DFT results

| Crystal | Symmetry | System | experiment | Functional | Remark | Result |
|---|---|---|---|---|---|---|
| Li4 N2 Zn1 | R3̄m, #166 | - | - | DFT (PBEsol) | - | ΘD (elastic) 620.5 K |
| Al1 Mn2 Si1 (1 0 0) surface | I4/mmm, #139 | 3.7 Å thick film | - | PBEsol+SOC | - | maximum local spin moment 3.024 Bohr magnetons; largest orbital moment magnitude on any atom 0.023 Bohr magnetons |
| NiF3 | R-3 | (11-20) surface, 4.8 Å film | - | DFT (PBEsol) | - | E_vac − E_VBM 8.36 eV |
| TaMo2 | P4/mmm | (110) surface, 6.7 Å film | - | DFT (r2SCAN) | - | DOS within ~0.2 eV of EF 1.099 states/eV per atom |
| La1 N2 O1 Ta1 | Pmc2₁, #26 | nitrogen-site carbon (C_{N}) (4-fold site), site fraction 1/16 | undoped La1 N2 O1 Ta1 (perovskite): optical gap = 2.0 eV (powder, from absorption onset wavelength, diffuse reflectance) | hybrid DFT (HSE06) | doubtful | calculated largest Eg near the Fermi energy 1.007 eV |
| C4 Hf3 Mo3 Nb2 | P3m1, #156 | niobium-site tantalum (Ta_{Nb}) (next to 3 Hf, 3 Mo and 6 Nb), doped with 16.7% tantalum | - | DFT (r2SCAN) | - | DOS within ~0.4 eV of EF 0.674 states/eV per atom |
| Au3 S1 Se3 Ta1 | R3m, #160 | - | - | rSCAN | doubtful: it includes the strain energy of another functional's geometry | E_form -0.38 eV atom⁻¹ |
| Cu5 Ga4 Mg2 | Fmmm, #69 | neutral copper monovacancy (V_{Cu}) (site 3 of 3), 33-site supercell, all Δμ = 0 relative to the elemental phases | - | DFT (LDA) | doubtful: it includes the strain energy of another functional's geometry | E_form 0.81 eV |